Simulation summary

r²SCAN run on SrRh2SbAs (space group #107) finished: total magnetic moment per atom = 0.00 μB/atom
r²SCAN run on Ta3CAs (space group #63) finished: total magnetic moment per atom = 0.00 μB/atom
r²SCAN run on Zr4C2S3 (space group #160) finished: energy width ΔE of the transparent range above the lowest plasmon resonance = 0.21 eV, bandwidth of hyperbolic dispersion = 0.30 eV, chroma C* = 5, L* = 68, colour coordinate a* = 5, b* value = -2
HSE06 run on Ba2PbO3 (space group #3) finished: calculated band gap Eg = 2.76 eV